Simulation summary

β-Si3N4(0001) with 6.0 NH2 and 6.0 NH per nm², etch step (*N)2(*NH)Si(CF3) + H2O(g) → (*N)2Si(CF3)(OH) + *NH2 (H2O breaking the Si-N back bond (to *NH)), 1.50 nm² cell
functional: ωB97M-V//r2SCAN+rVV10 with a CCSD(T) cluster correction
remark: not checked against measurements
E_ads before reaction (negative = bound): -0.45 eV
reaction energy ΔE_r from the isolated reactants to the product: 1.92 eV